{"formula": "boussingaultite ((NH4)2Mg(SO4)2·6H2O)", "xc": "r²SCAN+rVV10", "DOS effective mass m_d* of the conduction band [m_0]": 0.53, "conduction-band effective DOS at 300 K [per cm³]": 9.8e+18, "energy separation to the next conduction band [eV]": 0.77, "DOS effective mass m*_DOS (holes) [m_0]": 34, "effective density of states in the valence band at 300 K [per cm³]": 5e+21, "energy offset between the first and second valence bands [eV]": 0.00}
{"formula": "RbBe2Br5", "sg": "C2, No. 5", "xc": "r²SCAN+rVV10", "DOS effective mass m_d* of the conduction band [m_0]": 0.37, "conduction-band effective DOS at 300 K [per cm³]": 5.7e+18, "energy separation to the next conduction band [eV]": 0.41, "hole effective mass [m_0]": 6.0, "DOS effective mass m*_DOS (holes) [m_0]": 13, "effective density of states in the valence band at 300 K [per cm³]": 1.1e+21}
{"formula": "C10H10BrNS", "sg": "P-1, No. 2", "xc": "r²SCAN+rVV10", "DOS effective mass m_d* of the conduction band [m_0]": 13, "conduction-band effective DOS at 300 K [per cm³]": 1.1e+21, "energy separation to the next conduction band [eV]": 0.02, "hole effective mass [m_0]": 26, "DOS effective mass m*_DOS (holes) [m_0]": 18, "effective density of states in the valence band at 300 K [per cm³]": 1.9e+21}
{"formula": "HfZrO4", "sg": "P-1, No. 2", "xc": "DFT (r2SCAN)", "DOS effective mass m_d* of the conduction band [m_0]": 2.3, "conduction-band effective DOS at 300 K [per cm³]": 8.5e+19, "energy separation to the next conduction band [eV]": 0.45, "hole effective mass [m_0]": 2.5, "DOS effective mass m*_DOS (holes) [m_0]": 3.9, "effective density of states in the valence band at 300 K [per cm³]": 1.9e+20}
{"formula": "Li4Ge3SiO10", "sg": "P1, No. 1", "xc": "DFT (r2SCAN)", "DOS effective mass m_d* of the conduction band [m_0]": 0.57, "conduction-band effective DOS at 300 K [per cm³]": 1.1e+19, "energy separation to the next conduction band [eV]": 1.98, "hole effective mass [m_0]": 10, "DOS effective mass m*_DOS (holes) [m_0]": 10, "effective density of states in the valence band at 300 K [per cm³]": 8e+20}
{"formula": "C16H13BrN2O2", "sg": "P-1", "xc": "r²SCAN+rVV10", "DOS effective mass m_d* of the conduction band [m_0]": 10, "conduction-band effective DOS at 300 K [per cm³]": 8e+20, "energy separation to the next conduction band [eV]": 0.01, "hole effective mass [m_0]": 19, "DOS effective mass m*_DOS (holes) [m_0]": 11, "effective density of states in the valence band at 300 K [per cm³]": 9.2e+20}
{"formula": "La3ONTe2", "sg": "Pnma", "xc": "r²SCAN+rVV10", "DOS effective mass m_d* of the conduction band [m_0]": 3.6, "conduction-band effective DOS at 300 K [per cm³]": 1.7e+20, "energy separation to the next conduction band [eV]": 0.00, "hole effective mass [m_0]": 0.82, "DOS effective mass m*_DOS (holes) [m_0]": 2.4, "effective density of states in the valence band at 300 K [per cm³]": 9.2e+19}
{"formula": "KTlBeCl4", "sg": "P21/m, No. 11", "xc": "r²SCAN+rVV10", "DOS effective mass m_d* of the conduction band [m_0]": 4.4, "conduction-band effective DOS at 300 K [per cm³]": 2.3e+20, "energy separation to the next conduction band [eV]": 0.00, "hole effective mass [m_0]": 1.5, "DOS effective mass m*_DOS (holes) [m_0]": 2.9, "effective density of states in the valence band at 300 K [per cm³]": 1.2e+20}
{"formula": "CsSr2PaS5", "sg": "Immm, No. 71", "xc": "r²SCAN+rVV10", "DOS effective mass m_d* of the conduction band [m_0]": 10, "conduction-band effective DOS at 300 K [per cm³]": 7.9e+20, "energy separation to the next conduction band [eV]": 0.01, "hole effective mass [m_0]": 1.4, "DOS effective mass m*_DOS (holes) [m_0]": 4.6, "effective density of states in the valence band at 300 K [per cm³]": 2.4e+20}
{"formula": "VIBr3", "sg": "Pmn21", "xc": "r²SCAN+U+rVV10", "DOS effective mass m_d* of the conduction band [m_0]": 4.3, "conduction-band effective DOS at 300 K [per cm³]": 2.2e+20, "energy offset of the next same-spin conduction band [eV]": 0.00, "energy offset to the CBM of the other spin channel [eV]": 1.20, "hole effective mass [m_0]": 5.1, "DOS effective mass m*_DOS (holes) [m_0]": 3.9}
{"formula": "PbAc2CoO6", "sg": "P21/c", "xc": "r²SCAN+U", "DOS effective mass m_d* of the conduction band [m_0]": 0.50, "conduction-band effective DOS at 300 K [per cm³]": 9e+18, "energy offset of the next same-spin conduction band [eV]": 0.84, "hole effective mass [m_0]": 1.1, "DOS effective mass m*_DOS (holes) [m_0]": 2.1, "effective density of states in the valence band at 300 K [per cm³]": 7.8e+19}
{"formula": "RaSeS2", "sg": "P-421m, No. 113", "xc": "r²SCAN+rVV10", "DOS effective mass m_d* of the conduction band [m_0]": 0.78, "conduction-band effective DOS at 300 K [per cm³]": 1.7e+19, "energy separation to the next conduction band [eV]": 0.14, "hole effective mass [m_0]": 1.5, "DOS effective mass m*_DOS (holes) [m_0]": 2.2, "effective density of states in the valence band at 300 K [per cm³]": 8.2e+19}
{"formula": "TaNbRu2Sb2", "sg": "Pm, No. 6", "xc": "DFT (r2SCAN)", "DOS effective mass m_d* of the conduction band [m_0]": 0.40, "conduction-band effective DOS at 300 K [per cm³]": 6.5e+18, "energy separation to the next conduction band [eV]": 0.06, "hole effective mass [m_0]": 0.72, "DOS effective mass m*_DOS (holes) [m_0]": 1.9, "effective density of states in the valence band at 300 K [per cm³]": 6.8e+19}
{"formula": "Ba2Zn2Sb2O", "sg": "P63/mmc, No. 194", "xc": "r²SCAN+rVV10", "DOS effective mass m_d* of the conduction band [m_0]": 0.90, "conduction-band effective DOS at 300 K [per cm³]": 2.1e+19, "energy separation to the next conduction band [eV]": 0.06, "hole effective mass [m_0]": 0.33, "DOS effective mass m*_DOS (holes) [m_0]": 0.58, "effective density of states in the valence band at 300 K [per cm³]": 1.1e+19}
{"formula": "YAg2IO6", "sg": "R-3, No. 148", "xc": "DFT (r2SCAN)", "DOS effective mass m_d* of the conduction band [m_0]": 0.36, "conduction-band effective DOS at 300 K [per cm³]": 5.4e+18, "energy separation to the next conduction band [eV]": 2.53, "hole effective mass [m_0]": 3.4, "DOS effective mass m*_DOS (holes) [m_0]": 7.9, "effective density of states in the valence band at 300 K [per cm³]": 5.6e+20}
{"formula": "Zn2V3O8", "sg": "C2/m", "xc": "r²SCAN+U", "DOS effective mass m_d* of the conduction band [m_0]": 12, "conduction-band effective DOS at 300 K [per cm³]": 9.9e+20, "energy offset of the next same-spin conduction band [eV]": 0.24, "hole effective mass [m_0]": 8.0, "DOS effective mass m*_DOS (holes) [m_0]": 10, "effective density of states in the valence band at 300 K [per cm³]": 8.5e+20}
{"formula": "K7SrBi2B15O30", "sg": "R32, No. 155", "xc": "DFT (r2SCAN)", "DOS effective mass m_d* of the conduction band [m_0]": 0.84, "conduction-band effective DOS at 300 K [per cm³]": 1.9e+19, "energy separation to the next conduction band [eV]": 0.71, "hole effective mass [m_0]": 1.5, "DOS effective mass m*_DOS (holes) [m_0]": 1.6, "effective density of states in the valence band at 300 K [per cm³]": 5.3e+19}
{"formula": "SrMgF4", "sg": "P21/c", "xc": "DFT (r2SCAN)", "DOS effective mass m_d* of the conduction band [m_0]": 0.55, "conduction-band effective DOS at 300 K [per cm³]": 1e+19, "energy separation to the next conduction band [eV]": 1.98, "hole effective mass [m_0]": 16, "DOS effective mass m*_DOS (holes) [m_0]": 17, "effective density of states in the valence band at 300 K [per cm³]": 1.7e+21}
{"formula": "Tl2TeI2Cl4", "sg": "I4/m, No. 87", "xc": "r²SCAN+rVV10", "DOS effective mass m_d* of the conduction band [m_0]": 2.6, "conduction-band effective DOS at 300 K [per cm³]": 1e+20, "energy separation to the next conduction band [eV]": 0.90, "hole effective mass [m_0]": 1.3, "DOS effective mass m*_DOS (holes) [m_0]": 1.3, "effective density of states in the valence band at 300 K [per cm³]": 3.6e+19}
{"formula": "AgTcH2Cl8", "sg": "P-1, No. 2", "xc": "r²SCAN+rVV10", "DOS effective mass m_d* of the conduction band [m_0]": 3.6, "conduction-band effective DOS at 300 K [per cm³]": 1.7e+20, "energy offset of the next same-spin conduction band [eV]": 1.37, "hole effective mass [m_0]": 4.0, "DOS effective mass m*_DOS (holes) [m_0]": 4.5, "effective density of states in the valence band at 300 K [per cm³]": 2.4e+20}
{"formula": "Cs5SiAs3", "sg": "Pnma, No. 62", "xc": "r²SCAN+rVV10", "DOS effective mass m_d* of the conduction band [m_0]": 2.3, "conduction-band effective DOS at 300 K [per cm³]": 8.5e+19, "energy separation to the next conduction band [eV]": 0.00, "hole effective mass [m_0]": 3.1, "DOS effective mass m*_DOS (holes) [m_0]": 3.8, "effective density of states in the valence band at 300 K [per cm³]": 1.9e+20}
{"formula": "NiTi2O5", "sg": "Cmcm", "xc": "r²SCAN+U", "DOS effective mass m_d* of the conduction band [m_0]": 4.5, "conduction-band effective DOS at 300 K [per cm³]": 2.4e+20, "energy offset of the next same-spin conduction band [eV]": 0.04, "hole effective mass [m_0]": 2.2, "DOS effective mass m*_DOS (holes) [m_0]": 2.4, "effective density of states in the valence band at 300 K [per cm³]": 9.4e+19}
{"formula": "C23H24Cl2CoN5O2P", "sg": "P1, No. 1", "xc": "r²SCAN+rVV10", "DOS effective mass m_d* of the conduction band [m_0]": 6.8, "conduction-band effective DOS at 300 K [per cm³]": 4.4e+20, "energy offset of the next same-spin conduction band [eV]": 0.22, "energy offset to the CBM of the other spin channel [eV]": 0.35, "DOS effective mass m*_DOS (holes) [m_0]": 11, "effective density of states in the valence band at 300 K [per cm³]": 9.2e+20}
{"formula": "Ag2GeTeO6", "sg": "P-31c, No. 163", "xc": "DFT (r2SCAN)", "DOS effective mass m_d* of the conduction band [m_0]": 0.26, "conduction-band effective DOS at 300 K [per cm³]": 3.4e+18, "energy separation to the next conduction band [eV]": 1.63, "hole effective mass [m_0]": 2.1, "DOS effective mass m*_DOS (holes) [m_0]": 5.3, "effective density of states in the valence band at 300 K [per cm³]": 3.1e+20}